compound, functional, Si–O BDE [eV], F-atom reaction energy [eV], energy of reaction with the CF radical [eV]
F3Si-OCH3, CCSD(T) at the basis limit, 5.572, -1.609, -3.249